Computed values

Compound, System, Method, Remark, ΔG at 25 °C from the lower to the upper of the two points defining the ωB97M-V barrier [kJ mol⁻¹]
the aqueous cleavage of the Ge-O bond of Ge(GeH3)3-OH (a cluster model of germanium) by H2O2 (keeping its O-O bond), "3 further explicit waters, etchant at 1 mol/L, associative path", B3LYP-D4/C-PCM, this method missed its lab check, 101.0
Si–O bond cleavage at SiF2-O in the SiF2O(SiH2O)2 ring (a cluster model of strained SiO2) by HF in aqueous solution, "3 further explicit waters, etchant at 1 mol/L, associative path", B3LYP-D4/C-PCM, this method missed its lab check, 41.1
"Si-N bond breaking by H2O (H3PO4-assisted, aqueous, Si3N4 cluster model Si(OH)2F-NHSiH3)", "3 further explicit waters, etchant at 1 mol/L, associative path", B3LYP-D4/C-PCM, this method missed its lab check; ωB97M-V's Si-N barriers are far below those from measured etch rates, 41.7
"aqueous cleavage of the Si-O bond of SiF-O at a corner of the cube Si8O12, whose other corners bear H (a cluster model of SiO2) by water", "3 further explicit waters, in pure water, associative path", B3LYP-D4/C-PCM, this method missed its lab check, 63.4
Sn–O bond cleavage by H3PO4 in the tin silicate cluster model Sn(OH)3-OSi(OH)3 in aqueous solution, "3 further explicit waters, etchant at 1 mol/L, a path on which the metal first binds the new group", B3LYP-D4/C-PCM, "this method missed its lab check; the vibrations don't confirm a saddle; the metal has fewer neighbors than in many solids, so may react far more easily than its film; the metal may hold too few waters; ωB97M-V's barriers on metals are below measured ones; forms with a further bridge, which can be much lower, were left out", 49.7
the aqueous cleavage of the Si-N bond of Si(OH)3-NH2 (a cluster model of silicon nitride) by H2F3⁻, "3 further explicit waters, etchant at 1 mol/L, associative path", B3LYP-D4/C-PCM, this method missed its lab check; ωB97M-V's Si-N barriers are far below those from measured etch rates, 31.4
aqueous cleavage of the Hf-O bond of Hf(OH)3-OTi(OH)3 (a cluster model of doped or mixed HfO2) by HCl, "3 further explicit waters, etchant at 1 mol/L, its parts already together, a path on which the metal first binds the new group", B3LYP-D4/C-PCM, "this method missed its lab check; the metal has fewer neighbors than in many solids, so may react far more easily than its film; the metal may hold too few waters; ωB97M-V's barriers on metals are below measured ones; forms with a further bridge, which can be much lower, were left out", 71.3
F⁻ attack on a Si(OH)3-OSiH3 cluster representing SiO2 with Si–O bond rupture in aqueous medium, "3 further explicit waters, etchant at 1 mol/L, associative path", B3LYP-D4/C-PCM, this method missed its lab check, 72.6
Si–O bond cleavage by aqueous F⁻ in the low-k organosilicate cluster model Si(OSiH3)(CH3)2-OSiH3, "3 further explicit waters, etchant at 1 mol/L, direct path with no adduct", B3LYP-D4/C-PCM, this method missed its lab check; a lower path may exist, 132.8
Si–H oxidation reaction between SiHF2-H and CH3C(O)OOH in water, "3 further explicit waters, etchant at 1 mol/L, multistep oxidation", B3LYP-D4/C-PCM, this method missed its lab check, 55.5
the aqueous cleavage of the Si-Cl bond of SiCl(OH)2-Cl by OH⁻, "3 further explicit waters, etchant at 1 mol/L, direct path with no adduct", B3LYP-D4/C-PCM, this method missed its lab check, 60.3
Ga–As bond oxidation in Ga(OH)2(H2O)-AsH2 (GaAs cluster model) by aqueous Br2, "3 further explicit waters, etchant at 1 mol/L, multistep oxidation", B3LYP-D4/C-PCM, "this method missed its lab check; rough, as its top isn't a saddle; the metal has fewer neighbors than in many solids, so may react far more easily than its film; the metal may hold too few waters; ωB97M-V's barriers on metals are below measured ones", 2.4
the aqueous oxidation of the Ge-Si bond of Ge(GeH3)2(OH)-SiH3 (a cluster model of SiGe) by peracetic acid, "3 further explicit waters, etchant at 1 mol/L, multistep oxidation", B3LYP-D4/C-PCM, this method missed its lab check; the vibrations don't confirm a saddle; ωB97M-V's barriers for Ge and SiGe are far above those from measured etch rates, 64.0
the aqueous cleavage of the Si-O bond of Si(OH)3-OH by two HF, "3 further explicit waters, etchant at 1 mol/L, its parts already together, associative path", B3LYP-D4/C-PCM, this method missed its lab check, 58.1
"aqueous cleavage of the Sn-O bond of Sn(OH)3-OIn(OH)2(H2O) (a cluster model of an oxide of In, Ga, Zn or Sn, such as IGZO or ITO) by oxalic acid", "3 further explicit waters, etchant at 1 mol/L, a path on which the metal first binds the new group", B3LYP-D4/C-PCM, "this method missed its lab check; the metal has fewer neighbors than in many solids, so may react far more easily than its film; the metal may hold too few waters; ωB97M-V's barriers on metals are below measured ones; forms with a further bridge, which can be much lower, were left out", 62.4
aqueous cleavage of the Si-H bond of SiH(SiH3)2-H (a cluster model of silicon) by OH⁻ with N(CH3)4⁺, "3 further explicit waters, etchant at 1 mol/L, its parts already together, associative path", B3LYP-D4/C-PCM, "this method missed its lab check; rough, as its top isn't a saddle", 88.6